Within r2SCAN+rVV10, one Br atom on free-standing monolayer H-phase MoS<sub>2</sub> with a single S → O substitution in the upper S layer (as landed from underneath) is found to have an out-of-plane height above the sheet mid-plane of -4.13 angstrom, a Br Bader charge of -0.24 e, an atomic magnetic moment of Br, integrated over the PAW sphere of 0.41 μB, a shortest guest–sheet Br–S distance of 2.61 angstrom, a largest atomic shift in the 2D host lattice of 0.05 angstrom and a total magnetization of 1 μB.